Simulation summary

CaCuNiZn [R3m, #160] by r2SCAN → Ca 3d contribution to N(E$_F$) in states per eV per Ca atom 0.35, Ni 3d contribution to N(E$_F$) in states per eV per Ni atom 0.54, Cu 3d contribution to N(E$_F$) in states per eV per Cu atom 0.090, Zn 3d contribution to N(E$_F$) in states per eV per Zn atom 0.015
K2LiMnAs2 [Ibam] by HSE06 → calculated band gap in one spin channel 2.35 eV
CuNi$_3$Si$_6$ [R$\bar{3}$m, #166] by r2SCAN → second-order elastic constant C$_{11}$ 278 GPa, second-order elastic constant C$_{12}$ 129 GPa, second-order elastic constant C$_{13}$ 69.3 GPa, second-order elastic constant C$_{33}$ 334 GPa, second-order elastic constant C$_{44}$ 61.9 GPa, second-order elastic constant C$_{14}$ -8.7 GPa
Ag$_3$La$_2$PdSn$_4$ [P$\bar{4}$m2, #115] by r2SCAN → mean Bader effective charge Q$_B$ of La 1.57 e, mean Bader effective charge Q$_B$ of Pd -0.82 e, mean Bader effective charge Q$_B$ of Ag -0.61 e, mean Bader effective charge Q$_B$ of Sn -0.12 e